optPBE-vdW gives NaKMg$_2$BiSb in Aem2, no. 39 a calculated smallest direct gap of 0.594 eV.
PBEsol predicts that chalcopyrite CuAlS$_2$ ((110) biaxial strain, ε = +1%) has an onset of strong absorption (10 per μm) of 2.913 eV, a reflectance at 589 nm of 24.90 %, a refractive index at 589 nm of 2.989, an extinction coefficient at 589 nm of 0.096, a refractive index at 193 nm of 3.024 and an extinction coefficient at 193 nm of 1.840. Experimentally, unstrained CuAlS2 (chalcopyrite, I-42d) has a refractive index of 2.4.
PET-OMat-S (machine-learned potential) predicts that the chromium tantalum niobium carbide Cr$_2$TaNbC$_4$ in Imma, no. 74 (Imma-ordered, unlike-pair fraction 62%) (remark: not the ground state) has a volume of 10.2 Å³/atom.
PBEsol predicts that intermetallic Ti$_4$IrZn$_3$ in Pmmm, no. 47 has an elastic Debye temperature of 304.7 K.